Compound	Space group	System	Theory	Remark	Work function Φ [eV]	observed
monoclinic ZrHfCo$_4$Si$_4$ (010) surface	C2/m	3.7 Å film	DFT (PBEsol)	-	4.74	-
Zr	Fm-3m	(001) surface, 4.5 Å film	r2SCAN meta-GGA	-	4.00	Zr (α, P63/mmc): work function 4.05 eV
rhombohedral FeTiI$_6$	R3	sheet, 1 layer	rVV10	-	5.31	-
monoclinic AlSc$_4$N$_5$ (100) surface	C2/m	13.6 Å film	DFT (PBE)	-	3.22	-
MgPb	C2/m	(001) surface, 16.1 Å film	r²SCAN+rVV10	-	4.07	-
tetragonal Al$_3$Ru$_2$ (001) surface	I4/mmm	7.2 Å film	DFT (PBEsol)	-	3.47	-
orthorhombic NiPtSi$_2$ (010) surface	Pmc2$_1$	11.6 Å film	DFT (PBEsol)	-	4.78	-
orthorhombic InTl (110) surface	Imma	5.6 Å film	DFT (PBE)	-	3.86	-
CdLa	-	(110) film, about 11 Å thick, with Zn for the outermost Cd	DFT (PBEsol)	-	3.14	-
C2 Ga1 V1	P3m1	(112̄0) slab, 5.1 Å slab	DFT (PBEsol)	-	4.38	-
monoclinic MoTaSe$_4$	C2/m	sheet, 1 layer	PBE+D3(BJ)	-	5.38	-
tetragonal RuNi (110) surface	P4/mmm	7.2 Å film	DFT (PBEsol)	-	5.09	-
monoclinic SnGeSb$_2$Te$_5$ (010) surface	Cm	9.3 Å film	DFT (PBE)	-	4.66	-
rhombohedral InSbTe$_3$	R3m	sheet, 2 layers	PBE+D3(BJ)	doubtful	5.07	-
tetragonal Ta$_2$Be (101) surface	I4/mcm	5.7 Å film	DFT (PBEsol)	-	4.21	-
B19 IrW (001) surface	-	14.6 Å film	optB86b-vdW	-	5.31	-
cubic BiLiPd$_2$ (110) surface	Fm-3m	9.1 Å film	DFT (PBEsol)	-	4.03	-
monoclinic PtTaAs$_2$Br$_2$	Pm	sheet, 1 layer	optB88-vdW	doubtful	5.10	-
tetragonal InAl (101) surface	P4/mmm	12.9 Å film	DFT-LDA	-	4.19	-
RhNiAl2	P4/mmm	(110) surface, 4.1 Å film	r2SCAN meta-GGA	-	4.86	-
delafossite RhCuO$_2$ (10-10) surface	R-3m	4.4 Å film	DFT (PBEsol)	-	5.62	-
tetragonal NbAs (110) surface	I4$_1$md	4.9 Å film	DFT (PBE)	-	4.61	-
Pt6STe5	Cm	(010) surface, 11.7 Å film	DFT (PBE)	-	4.79	-
C14 Al$_2$Zr (10-10) surface	P6$_3$/mmc	4.6 Å film	r2SCAN meta-GGA	-	3.83	-